1. rhombohedral Mg2AsI (space group R3m), on the lattice of Mg2AsBr: PET-OMat-S+D3(BJ) (machine-learned potential) (remark: without LO-TO splitting) highest phonon wavenumber at q = 0 (without LO–TO splitting) 363 cm^-1